{"formula": "slab model of the monoclinic Hf0.5Zr0.5O2 (010) surface (P21/c, free-standing, 12 cation layers)", "case": "Hf and Zr in alternate planes, bare", "xc": "r²SCAN+rVV10", "remark": "not checked against measurements; the k-mesh can miss a band edge", "ionization energy (IE) on the side with the higher vacuum energy [eV]": 8.18, "depth of the valence band maximum below the lower of the two surface vacuum levels [eV]": 8.11, "χ (face with higher E_vac) [eV]": 4.15, "electron affinity relative to the lower of the film's two vacuum levels [eV]": 4.07, "calculated energy gap (counting any surface states) [eV]": 4.03}
{"formula": "unsupported (110) nanosheet comprising 6 cationic layers of t-ZrO2 (P42/nmc)", "case": "indexed on a 3.6 × 3.6 × 5.2 Å cell, with 2 × (O replaced by 2 F) on each face per 26 Å² cell", "xc": "HSE06 on r²SCAN+rVV10 geometries", "remark": "this method missed its lab check; it may have no barrier to the lower form; only metastable; the k-mesh can miss a band edge", "ionisation potential from the bulk valence band maximum at the higher-vacuum-level face [eV]": 9.08, "ionization energy from the bulk VBM at the surface with the lower vacuum level [eV]": 8.95}
{"formula": "a free-standing (011) film of 8 cation layers cut from monoclinic (P21/c) HfO2", "case": "bare", "xc": "HSE06 on r²SCAN+rVV10 geometries", "remark": "not checked against measurements; the k-mesh can miss a band edge", "mean ionization potential (IP) of the top and bottom surfaces [eV]": 7.03, "χ (mean of both faces) [eV]": 1.66, "calculated energy gap (counting any surface states) [eV]": 5.37}
{"formula": "substrate-free film with 8 layers of cations cut parallel to (100) from a theta-phase Al2O3 crystal (C2/m)", "case": "indexed on a 11.8 × 2.9 × 5.6 Å cell, bare", "xc": "r²SCAN+rVV10", "remark": "the same calculation in HSE06 missed its lab check; the k-mesh can miss a band edge", "E_vac − E_VBM(bulk) averaged over both surfaces [eV]": 7.03}